Measurements on unstrained Al2 Cu1 (Al2 Cu1 type, I4/mcm) find a band gap of 0 eV (a metal, no gap). We ran r2SCAN on monoclinic Al2 Cu1 (space group C2/m) ((001) plane strained biaxially by +0.5%) and found that its calculated energy gap is 0.00 eV.

We ran SevenNet-0 (machine-learned potential) on trigonal Ti₂N (dititanium nitride) (space group P3̄m1) and found that its minimum optical phonon frequency ω_min at the Γ point (imaginary modes negative) is 200.0 1/cm.